Calculations on an In dangling bond (back-bonded to two P and one O) near the Al2O3/In-terminated InP(001) interface (0.4 Å into the InP from interface 2, the lower cation-terminated (001) face of InP against Al2O3, total charge +1, reaction: In-H + H on an anion → bare In + H2) with HISS (remark: one path at one site in one model; not checked against measurements) yield an activation energy of the forward reaction of 0.85 eV.
With r2SCAN+rVV10, we obtain for a Ga DB backed by three As atoms near the In0.5Ga0.5As(110)/Al2O3 interface (1.2 Å into the In0.5Ga0.5As from interface 1, the upper (110) face of In0.5Ga0.5As against Al2O3, total charge 0, reaction: Ga-H + H′2 → Ga-H′ + HH′) (remark: one path at one site in one model; not checked against measurements) an activation energy of the forward reaction of 0.72 eV, a reverse energy barrier of 1.20 eV and a reaction energy of -0.48 eV.
Calculations on a Si dangling bond (backed by two N and one O) near the interface of Si4O5N2 on Si(001) (1.9 Å into the amorphous Si4O5N2 from interface 1, total charge 0, reaction: Si• + H2S → Si-SH + H) with RPBE (remark: one path at one site in one model; no saddle lies above both ends; not checked against measurements) yield an activation energy of the forward reaction of 0.74 eV and a reverse energy barrier of 0.00 eV.
With r2SCAN, we obtain for V_O near the SiO2/Si0.75Ge0.25(001) interface, Si0.75Ge0.25 strained to Si (0.1 Å into the amorphous SiO2 from interface 1, total charge +1, reaction: Si-H-Si → Si-Si + H on a nearby anion) (remark: one path at one site in one model; more than one step, with one saddle converged; not checked against measurements) an activation energy of the forward reaction of 1.87 eV and a reverse energy barrier of 1.04 eV.
With HSE06, we obtain for a threefold-coordinated Ga atom with one dangling bond and three N neighbours, near the interface between SiO2 and the polar faces of GaN (0.7 Å into the GaN from interface 1, the Ga face, (0001), of GaN against SiO2, total charge 0, reaction: Ga-Cl + H2O → Ga-OH + HCl) (remark: one path at one site in one model; not checked against measurements) an activation energy of the forward reaction of 2.05 eV, a reverse energy barrier of 0.35 eV and a reaction energy of 1.70 eV.
With HSE06, we obtain for an N dangling bond (backed by three Ga) near the interface of SiO2 on the polar faces of Al0.25Ga0.75N (1.0 Å into the Al0.25Ga0.75N from interface 2, the N face, (000-1), of Al0.25Ga0.75N against SiO2, total charge 0, reaction: N-H + H′2 → N-H′ + HH′) (remark: one path at one site in one model; not checked against measurements) an activation energy of the forward reaction of 3.46 eV, a reverse energy barrier of 3.46 eV and a reaction energy of 0.00 eV.
With r2SCAN, we obtain for a regular O atom near the interface of amorphous SiO2 on β-Ga2O3(-201) (1.0 Å into the β-Ga2O3 from interface 1, total charge +1, reaction: O-H → H on another O, sought towards the channel's middle) (remark: one path at one site in one model; not checked against measurements) an activation energy of the forward reaction of 1.85 eV, a reverse energy barrier of 1.88 eV and a reaction energy of -0.03 eV.
With RPBE, we obtain for a Si₂Ge≡Ge• centre near the SiO2/relaxed Si0.5Ge0.5(001) interface (0.5 Å into the Si0.5Ge0.5 from interface 2, total charge 0, reaction: Ge-H → bare Ge + H in a nearby bond) (remark: one path at one site in one model; more than one step, with one saddle converged; the same calculation in HSE06 missed its lab check) an activation energy of the forward reaction of 1.93 eV.
Calculations on oxygen vacancy near the interface of (0001)-oriented Al0.25Ga0.75N with Al2O3 (1.1 Å into the amorphous Al2O3 from interface 1, the Ga face, (0001), of Al0.25Ga0.75N against Al2O3, total charge +2, reaction: H in the O vacancy + H on a nearby anion → the vacancy + H2) with r2SCAN (remark: one path at one site in one model; the reactants have a lower arrangement; not checked against measurements) yield an activation energy of the forward reaction of 0.45 eV and a reaction energy of 0.23 eV.
With r2SCAN, we obtain for oxygen vacancy near the interface of (0001)-oriented GaN with Al2O3 (4.8 Å into the amorphous Al2O3 from interface 1, the Ga face, (0001), of GaN against Al2O3, total charge +2, reaction: H in the O vacancy + H on a nearby anion → the vacancy + H2) (remark: one path at one site in one model; not checked against measurements) an activation energy of the forward reaction of 1.01 eV, a reverse energy barrier of 0.23 eV and a reaction energy of 0.77 eV.
Calculations on a non-defective Si–O bond near the monoclinic HfO2(001)/amorphous SiO2 interface (0.6 Å into the amorphous SiO2 from interface 1, total charge 0, reaction: Si-O + a free H atom → Si• + H-O) with HISS (remark: one path at one site in one model; the bonds that change differ from those named; the path may cross electronic states; not checked against measurements) yield an activation energy of the forward reaction of 0.63 eV and a reverse energy barrier of 0.41 eV.
Calculations on oxygen vacancy near the interface of (110)-oriented GaAs with HfO2 (0.0 Å into the GaAs from interface 1, the upper (110) face of GaAs against HfO2, total charge +1, reaction: H in the O vacancy → the vacancy + H on a nearby anion) with r2SCAN (remark: one path at one site in one model; not checked against measurements) yield an activation energy of the forward reaction of 1.52 eV, a reverse energy barrier of 0.56 eV and a reaction energy of 0.96 eV.
Calculations on a normal Si-O bond close to the Si(001)/HfO2 interface (0.4 Å into the Si from interface 1, the upper (001) face of Si against HfO2, total charge 0, reaction: Si-O + H2O → Si-OH + H-O) with r2SCAN+rVV10 (remark: one path at one site in one model; the bonds that change differ from those named; not checked against measurements) yield an activation energy of the forward reaction of 1.50 eV, a reverse energy barrier of 0.77 eV and a reaction energy of 0.72 eV.
Calculations on a threefold-coordinated Ge atom with one dangling bond and three Ge neighbours, near the interface between SiO2 and Ge(001) (1.1 Å into the Ge from interface 2, total charge 0, reaction: Ge• + HF → Ge-F + H) with HSE06 (remark: one path at one site in one model; a route with other bond changes is lower; not checked against measurements) yield an activation energy of the forward reaction of 2.36 eV and a reverse energy barrier of 0.48 eV.
With HSE06, we obtain for three-coordinated Si defect (2 × Si, 1 × O neighbors) near the interface of Si(001) with HfSiO4 (0.7 Å into the Si from interface 1, the upper (001) face of Si against HfSiO4, total charge -1, reaction: Si-H + H in a bond of the channel → bare Si + H2) (remark: one path at one site in one model; the bonds that change differ from those named; the reactants have a lower arrangement; this method missed its lab check) an activation energy of the forward reaction of 0.92 eV and a reaction energy of 0.72 eV.
With HSE06, we obtain for a V_O defect in the vicinity of the interface between HfO2/SiO2 and Si0.75Ge0.25(001) coherently strained to Si (0.3 Å into the Si0.75Ge0.25 from interface 1, the upper (001) face of Si0.75Ge0.25 against SiO2, total charge 0, reaction: Si-Si + NH3 → Si-NH2 + H-Si) (remark: one path at one site in one model; the molecule starts bonded to another atom; not checked against measurements) an activation energy of the forward reaction of 3.82 eV and a reaction energy of 2.46 eV.
Calculations on an oxygen vacancy close to the Si(001)–SiO2 interface in structural model 3 (0.1 Å into the amorphous SiO2 from interface 1, total charge 0, reaction: Si-Si + NH3 → Si-NH2 + H-Si) with r2SCAN (remark: one path at one site in one model; the bonds that change differ from those named; not checked against measurements) yield an activation energy of the forward reaction of 1.65 eV, a reverse energy barrier of 2.01 eV and a reaction energy of -0.36 eV.
Calculations on a regular Si-O bond near the interface of SiO2 on the polar faces of 4H-SiC (model 3) (0.2 Å into the amorphous SiO2 from interface 1, the Si face, (0001), of 4H-SiC against SiO2, total charge 0, reaction: Si-O + H2 → Si-H + H-O) with HSE06 (remark: one path at one site in one model; not checked against measurements) yield an activation energy of the forward reaction of 2.02 eV, a reverse energy barrier of 1.92 eV and a reaction energy of 0.11 eV.
Calculations on three-coordinated Ge defect (2 × Ge, 1 × O neighbors) near the interface of Ge(001) with Al2O3 (0.3 Å into the Ge from interface 2, the lower (001) face of Ge against Al2O3, total charge 0, reaction: Ge-H + H′2 → Ge-H′ + HH′) with HISS (remark: one path at one site in one model; more than one step, with one saddle converged; not checked against measurements) yield an activation energy of the forward reaction of 2.06 eV and a reverse energy barrier of 2.06 eV.
With HISS, we obtain for an O vacancy near the interface of a-Al2O3 on ML WSe2 (2.1 Å into the amorphous Al2O3 from interface 1, total charge +1, reaction: H in the O vacancy → the vacancy + H on a nearby anion) (remark: one path at one site in one model; may include a change elsewhere in the stack; the reactants have a lower arrangement; not checked against measurements) an activation energy of the forward reaction of 2.59 eV and a reaction energy of 2.54 eV.
Calculations on a Si₂Ge≡Ge• centre near the SiO2/relaxed Si0.25Ge0.75(001) interface (1.4 Å into the Si0.25Ge0.75 from interface 1, total charge 0, reaction: Ge• + HCl → Ge-Cl + H) with LC-ωPBE (remark: one path at one site in one model; the released atom ends up bonded, not free; not checked against measurements) yield an activation energy of the forward reaction of 1.29 eV, a reverse energy barrier of 1.37 eV and a reaction energy of -0.08 eV.
With r2SCAN, we obtain for a Si dangling bond (backed by two Si and one Ge) near the interface of HfO2/SiO2 on Si0.5Ge0.5(001) strained to Si (0.6 Å into the Si0.5Ge0.5 from interface 4, the lower (001) face of Si0.5Ge0.5 against SiO2, total charge +1, reaction: Si-H + H on an anion → bare Si + H2) (remark: one path at one site in one model; the reactants have a lower arrangement; the same calculation in HSE06 missed its lab check) an activation energy of the forward reaction of 1.09 eV.
With RPBE, we obtain for a threefold-coordinated Si atom with one dangling bond and three Si neighbours, near the interface between Al2O3 and Si(001) (0.9 Å into the Si from interface 1, the upper (001) face of Si against Al2O3, total charge 0, reaction: Si-H + NH3 → Si-NH2 + H2) (remark: one path at one site in one model; an end point may not be fully relaxed; more than one step, with one saddle converged; the path dips below its start; not checked against measurements) an activation energy of the forward reaction of 0.95 eV.
Calculations on oxygen vacancy (V_O) close to the interface between amorphous ZrO2 and amorphous Al2O3 (1.9 Å into the amorphous Al2O3 from interface 1, total charge 0, reaction: the O vacancy + H2 → 2 H on its cations) with RPBE (remark: one path at one site in one model; not checked against measurements) yield an activation energy of the forward reaction of 1.23 eV, a reverse energy barrier of 2.25 eV and a reaction energy of -1.02 eV.